Calculated properties

At the r2SCAN meta-GGA level, trigonal S1 Se3 Ti2 in P$\bar{3}$m1, No. 164 (remark: doubtful: it includes the strain energy of another functional's geometry) shows an E$_{form}$ of -1.35 eV/atom.
At the optB86b-vdW level, trigonal P1 Pb1 in P$\bar{3}$m1, No. 164 shows a mean atomic volume of 24.2 A^3/atom.
According to DFT-LDA, YZr2Rh in P4mm has a mean atomic volume of 20.7 A^3/atom.
At the r2SCAN meta-GGA level, trigonal C4 Hf1 Si1 Ti2 in P3m1, No. 156 shows a cell length a of 3.368 angstrom, a unit cell dimension c of 10.60 angstrom, a crystallographic density D$_x$ of 5.585 g cm⁻³ and an avg. NN distance r$_{NN}$ of 1.987 angstrom.